Simulation summary

Crystal  Case  Method  Remark  Energy to desorb the etch product [eV]
chlorinated monoclinic HfO2(-111), with 9.2 Cl per nm²  reaction Hf* + 4 Cl* → Hf vacancy + HfCl4(g) at a top Hf atom (originally bonded to 4 O and 3 Cl), 1.31 nm² cell  HSE06-D3(BJ)//r2SCAN+rVV10  not checked against measurements; includes the strain of a crowded layer; may include a rearrangement of the surface  1.88
(11$\bar{2}$0) surface of α-AlF$_3$  reaction AlCl2* + F* → Al vacancy + AlFCl2(g) at a top Al atom (originally bonded to 5 F), 1.39 nm² cell  ωB97M-V//r2SCAN+rVV10  not checked against measurements; a state may be metastable  3.49
fluorinated α-Al2O3(0001), with 10.2 F per nm²  reaction Al(PMe3)2* + 3 F* → Al vacancy + AlF3(PMe3)2(g) at a top Al atom (originally bonded to 3 F and 3 O), in a rebuilt form of the surface, 1.37 nm² cell  HSE06-D3(BJ)//r2SCAN+rVV10  not checked against measurements; a state may be metastable; the starting site has a lower form; the surface has many rebuilt forms, and lower ones may exist  4.76